Calculated properties

Zn₇HgSe₈ (#6) / Stillinger-Weber (force field) / V/N 23.4 Å³/atom
CoNi2Si6 (Immm) / DFT-PBE / V/N 13.1 Å³/atom
PdPtFe (#1) / EAM (force field) / V/N 13.5 Å³/atom
Al₃B₃N₃SbP₂ (#189) / PBE+D3(BJ) / V/N 14.5 Å³/atom